DFT results

G₀W₀@r²SCAN (with r²SCAN's spin-orbit coupling added) predicts that ordered Cd0.5Zn0.5Te0.5Se0.5 (space group No. 160) has a calculated minimum direct band gap (G0W0+SOC) of 1.62 eV and a calculated offset of the smallest direct gap above the band gap in G0W0 with SOC of 0.00 eV.
Meep, on r²SCAN predicts that Y3NbO (space group No. 221) has a wire-grid ER (193 nm) of 16.6 dB and a wire grid polariser transmission at 193 nm of 26 %.
AMSET (on r²SCAN's bands) gives MgCd2Se3 (space group Imm2) an electron mobility in the photodiode of 233.0 cm²/(V s) and a hole mobility in the photodiode of 15.7 cm²/(V s).
r²SCAN gives the (130) surface of ScPdZn (space group Cmcm) a surface formation energy of 1.3 J/m2.
G₀W₀@r²SCAN gives Ba4Ta6O19 (space group No. 197) a calculated Eg^dir (G0W0, no excitonic effects) of 3.97 eV.
the Boltzmann equation for a metal (r²SCAN, scaled by Ziman's formula, with PBEsol's spin-orbit correction) gives Sc4GeTe3 (space group No. 221) (spin-orbit: if heavy) a phonon-limited resistivity at 77 K from the Ziman formula (r2SCAN, including any spin-orbit correction) of 5.38 μΩ cm.
r²SCAN gives Sm3Cu4Ge4 (space group No. 71) a room-temperature resistivity of 24 μΩ cm.
r²SCAN predicts that Y3AsO7 (space group Cmcm) (no spin) has a mean atomic volume of 12 A^3/atom.
self-consistent phonons (a learned potential corrected by r²SCAN, on DFT's structure as the potential relaxed it when warm) predicts that FeCo7 (space group No. 225) (temperature: 300) has a lowest static phonon frequency in the supercell at 300 K (SCPH, r2SCAN-corrected potential) of 58 cm-1, a static ω of the softest cell-doubling phonon (T = 300 K, SCPH, r²SCAN-corrected ML potential) of 94 cm-1, a static ω(Γ) of the lowest optical branch at T = 300 K (SCPH, ML potential corrected to r2SCAN) of 134 cm-1, an anharmonicity measure σ including zero-point motion at 300 K from SCPH with an r2SCAN-corrected potential of 0.15, a volume at 300 K from SCPH with an r2SCAN-corrected machine-learned potential of 11.07 A^3/atom and a SCPH phonon free energy at 300 K using a machine-learned potential corrected to r2SCAN of -0.4 meV/atom.
r²SCAN, from the optical spectrum predicts that BaMg5Au2 (space group No. 71) has a Drude plasma energy ħω_p of 4.88 eV.
PBEsol predicts that HfTaPd6 (space group P4/mmm) has a calculated energy gap of 0.0 eV.
Boltzmann equation in r²SCAN+U predicts that CuNb2O6 (space group Pbcn) (remark: without scattering by spins) has a ratio of κph along the most conductive direction to that along the least conductive (300 K, Boltzmann equation, r²SCAN+U) of 1.53, a lowest directional κL at 300 K (r2SCAN+U, phonon BTE) of 3.35 W/(m K) and a κl,avg at T = 300 K from r²SCAN+U of 4.47 W/(m K).